| Crystal | Symmetry | Method | Remark | Energy of mixing from Al2O3 and In2O3 in the P63/mmc structure [meV/atom] |
|---|---|---|---|---|
| monoclinic Al3InO6 (aluminum indium oxide) | C2/m, #12 | HSEsol | doubtful: it includes the strain energy of another functional's geometry | 87.07 |